First-principles data

compound  symmetry  functional  remark  net magnetic moment μ [μB/atom]
titanium aluminum carbide Ti2AlC  No. 166  r²SCAN  -  0.00
cesium iridium oxide CsIr3O6  No. 63  r²SCAN  -  0.00
K3Y3AgMg3CdAlSe5S7  No. 1  r²SCAN+rVV10  -  0.00
CsAg2VSe3S  No. 5  r²SCAN  -  0.00
CsAgUTeS2  No. 63  r²SCAN  the magnetic order is undecided  0.33
GaAl3N4  Cmcm  HSE06  -  0.00
ordered In0.5Al0.5F2  No. 62  r²SCAN  -  0.00
Zr25O30SeS19  No. 5  HSE06  -  0.00
HfTiO4  Pmma  r²SCAN+U  -  0.00
zinc uranium oxide ZnUO4  No. 65  r²SCANh  -  0.00
BaClF  Pnma  r²SCAN  -  0.00
magnesium gallium aluminum telluride MgGaAlTe4  No. 82  r²SCAN+rVV10  -  0.00
wurtzite GaAs  No. 186  r²SCANh  -  0.00
Er3Ru2GaGe2  Cmcm  r²SCAN  4f moments left out  0.00
GeSi4C5  P21  r²SCAN  -  0.00
strontium lanthanum indium sulfide SrLaInS4  No. 62  r²SCAN  -  0.00